Simulation summary

hexagonal GaTe (space group P63/mmc) | rVV10 | mean density of states in a window of roughly ±0.4 eV centred on EF 0.043 states/eV per atom
Mg6Ga5Al (space group Immm) | GGA-PBEsol | lowest optical phonon frequency at Γ (imaginary shown as negative) 58.57 cm⁻¹
VRh3 (space group P63/mmc), (0001) surface, 8.5 Å film | HSE12 | electron work function 5.17 eV
Ag2CdGeTeS3 (space group P1) | mTASK | mh* (harmonic average over directions) 0.524 m_e
ordered Hf3.5Zr0.5SiC2 (space group Cm, No. 8) | PET-MAD-S 1.6 (machine-learned potential) | incompressibility 166 GPa
ordered CrTi2Ta0.5Nb0.5N4 (space group C2/m, No. 12) | GGA-PBEsol | mean density of states in a window of roughly ±0.4 eV centred on EF 0.582 states/eV per atom | DOS spin polarization near EF 12.67 % | maximum site-projected spin moment 1.645 μB | alloy formation enthalpy from the P2/m parent compounds CrTi2NbN4 and CrTi2TaN4 -0.624 meV per atom
IrPt (space group P4/nmm), (100) surface, 9.6 Å film | HSE | theoretical Eg 0.00 eV
Ca2Cu7Al3 (space group P2/m, No. 10), V(Ca)[0], simulation box of 24 atoms | r2SCAN-L | mean density of states in a window of roughly ±0.4 eV centred on EF 0.436 states/eV per atom
ordered In0.25Al0.75As0.25Sb0.75 (space group P1, No. 1), As(Al)[0] (site 1 of 3), simulation box of 32 atoms | r²SCAN | average outward displacement of the defect's nearest neighbors 0.133 Å | largest host-atom relaxation distance 0.279 Å
La2Rh3Ge (space group P6_3/mmc, No. 194), Al(Ge), sublattice concentration 1/6 | r²SCAN | mean density of states in a window of roughly ±0.4 eV centred on EF 0.615 states/eV per atom
HfAuN, (010) thin film, with a thickness of about 10 Å, orientation given in the ordered crystal's own axes | optB88-vdW | electron work function 4.29 eV
ordered In0.8Al0.2P0.8Sb0.2 (space group I-4m2, No. 119), As(P) (next to 4 In), sublattice concentration 1/12 | GGA-PBEsol | mean density of states in a window of roughly ±0.4 eV centred on EF 0.046 states/eV per atom